Pb6Zr3Ti3O16Cl2 (Cm), middle pair
functional: GGA-PBEsol
a: 12.34 Å
lattice constant b: 7.925 Å
lattice parameter c: 9.346 Å
minimum distance between the two chlorine atoms: 3.970 Å

marcasite FeTe2 (Pnnm)
functional: GGA-PBEsol
a: 5.174 Å
lattice constant b: 6.162 Å
lattice parameter c: 3.834 Å
crystallographic density D$_{x}$: 8.451 g/cc
⟨d$_{NN}$⟩: 2.515 Å
minimum interatomic distance: 2.515 Å
expt.: a = 5.26 Å (ε, oP6, on the paper's own axes), density = 8.094 g/cm³ (frohbergite, X-ray)

hexagonal Nb$_{2}$TaN$_{3}$ (P$\bar{6}$m2, No. 187)
functional: GGA-PBEsol
a: 2.931 Å
lattice parameter c: 8.588 Å
crystallographic density D$_{x}$: 10.62 g/cc
⟨d$_{NN}$⟩: 2.213 Å
minimum interatomic distance: 2.211 Å

SnZrS$_{2}$Se$_{2}$, isolated sheet
functional: GGA-PBE
a: 3.732 Å
lattice constant b: 6.623 Å
⟨d$_{NN}$⟩: 2.597 Å
thickness d from the bottommost to the topmost atom: 3.207 Å
mean separation ⟨d⟩ between zirconium and its 6 closest neighbors: 2.655 Å

V2SbTeS (P21/m)
functional: GGA-PBEsol
a: 6.592 Å
lattice constant b: 3.310 Å
lattice parameter c: 9.030 Å
crystallographic density D$_{x}$: 6.747 g/cc
⟨d$_{NN}$⟩: 2.452 Å
conventional-cell β: 106.8 °

Y2CdSe4 (I41/amd), As substituting for Se, 1 in 16
functional: GGA-PBEsol
a: 8.186 Å
lattice parameter c: 11.70 Å
average nearest-neighbor distance at the 4-coordinate dopant site: 2.780 Å
change in cell volume per atom: -0.051 %

monoclinic Al$_{3}$Ti (C2/m, No. 12), Sc incorporated on the Ti sublattice ($\mathrm{Sc_{Ti}}$), 1/6 substitution
functional: GGA-PBEsol
a: 9.600 Å
lattice constant b: 2.865 Å
lattice parameter c: 9.654 Å
average nearest-neighbor distance at the 12-coordinate dopant site: 2.887 Å
change in cell volume per atom: 1.657 %

InGa2ScN4 (P3m1)
functional: GGA-PBEsol
a: 3.343 Å
lattice parameter c: 10.81 Å
crystallographic density D$_{x}$: 5.635 g/cc
⟨d$_{NN}$⟩: 1.999 Å
minimum interatomic distance: 1.937 Å